Crystal	Case	Theory	Remark	Result
Ru(0001) (clean)	band of the bend of CH bonded to two C and Ru (mixed with the C-C stretch of CH bonded to two C and Ru; bend of CH bonded to two C and two Ru; the 3rd highest in wavenumber of 6 such; 2 modes per cell) at the reacting site before the step C5H5* → C5H4* + H* (earlier: Cp is adsorbed alone), A_cell = 1.0 nm²	r2SCAN+rVV10	not checked against measurements	integrated IR absorption intensity per cell, polarised along the surface normal 0.5 km/mol
hydroxylated α-cristobalite SiO₂(101) (single silanols, 4.9 OH/nm²)	band of the Si-O stretch of O bonded to Hf and Si (mixed with the O-C stretch of CH3 bonded to O; one mode per cell) at the reacting site after the step O-H* + Hf(OMe)4 → O-Hf(OMe)3* + MeOH, A_cell = 1.6 nm²	DFT-PBEsol	not checked against measurements; the product may have lower forms; rough, from few k-points	infrared intensity per cell, sum of the two in-plane polarizations 130 km/mol